Simulation summary

single Mg dopant replacing a host atom 2.1 Å under the Mo(110) surface
functional: BEEF-vdW on rescaled rev-vdW-DF2 geometries
remark: the same calculation in rev-vdW-DF2 missed its lab check on pure metals
E_sub (Mg replacing Mo, solid Mg and Mo as references): 0.88 eV
solute segregation energy (zero at the corresponding site 4.4 Å deep, negative where this site is more stable): 0.14 eV

Ru(0001) (clean surface), reaction TiI4 → TiI3* + I*, 1.01 nm² periodic slab model
functional: r2SCAN+rVV10
remark: this method missed its lab check on barriers; a lower path may exist
apparent barrier (transition state vs. separated reactants): -6.28 eV

amorphous SiO2 surface bearing 4.1 OH groups per nm², reaction C6H15OSi* + H* → C6H16OSi at a full inhibitor layer of (tert-butyl)(dimethylamino)dimethylsilane (bound by SiMe2(tBu)(NMe2) + H* → SiC6H15* + C2H7N; 2.1 per nm²), 1.45 nm² periodic slab model
functional: r2SCAN+rVV10
remark: one patch of a glass that a learned potential made; the slab has a lower form
product-state length of the newly formed O–Si bond: 1.65 Å

aqueous conversion of [Y(C2H4NO2)(H2O)6]²⁺ (dodecahedral, singlet, ligand bound by 1 amine N and 1 carboxyl O) to [Y(C2H5NO2)(OH)(H2O)7]²⁺ (capped square antiprismatic, singlet, ligand bound by 1 carboxyl O, protonated at amine N), balanced by liquid water; ligand, in any protonation state: glycinate
functional: LC-ωPBE-D3(BJ)/SMD//B3LYP-D4 with no outer waters
remark: not checked against measurements
standard Gibbs free energy change at 25 °C: 41.5 kJ/mol

Th at the coincidence interface of Ir(111) with two sheets of graphene, one solute atom per 0.83 nm², matched at 13:16 surface cells, rotated by 13.9°, graphene strained by -0.5% and -0.5%
functional: r2SCAN+rVV10
remark: not checked against measurements; an idealized interface, with no sites tried inside the graphene
lowest segregation energy, referenced to a substitutional site in bulk Ir (negative values favour segregation): -5.03 eV

gas-phase dissociation La(iPrCp)3 → La(iPrCp)2 + iPrCp
functional: B2GP-PLYP-D3(BJ)//ωB97X-D3(BJ)
remark: not checked against measurements
dissociation energy at 0 K: 4.57 eV

gas-phase reaction Al(NMe2)2(OiPr) → Al(NMe2)(OiPr) + NMe2
functional: ωB97M-V//PBE0-D3(BJ)
remark: not checked against measurements
BDE at 298 K: 390.7 kJ/mol
Gibbs free energy change of the reaction at 298 K and 1 bar: 332 kJ/mol
Gibbs free energy change of the reaction at 500 K and 1 bar: 292 kJ/mol
Gibbs free energy change of the reaction at 700 K and 1 bar: 252 kJ/mol

HfO2 (Pca21), vacancy of Hf next to a vacancy of O, charge -1, spin 1/2, on the O site with 3 Hf at a mean 2.10 Å, about C1 symmetry, nucleus: O with 3 Hf at 2.03 to 2.14 Å, 2.72 Å from the atom with the most spin
functional: DD-PBE0 on HSE06 geometries
remark: this charge is never the stable one; the electron may be partly the host's own
Fermi contact hyperfine coupling a_iso of ¹⁷O: -3.68 MHz
A_dip(¹⁷O) (A∥ = A_iso + 2A_dip): -2.99 MHz
nuclear quadrupole coupling constant of ¹⁷O: 2.23 MHz
net unpaired spin inside the atomic Voronoi polyhedron: 0.015 electrons